Simulation summary

| compound | system | functional | remark | ¹⁷O QCC (C_Q) [MHz] |
|---|---|---|---|---|
| low-density amorphous InGaZnO$_4$ (5.24 g/cm³) | O atom (bonded to 2 In and 1 Ga; 3.74 Å from the defect) at interstitial H (charge -1; as a hydroxyl; nearest metals In at 2.4 Å, In at 2.5 Å, Zn at 2.6 Å, Zn at 2.8 Å and Ga at 3.1 Å) | LAK on r2SCAN geometries | such values missed their lab check; a learned potential made the glass; metals trap two of the electrons, and in HSE06 such forms are almost never as stable as charge +1; includes a lasting rearrangement of the glass | 5.39 |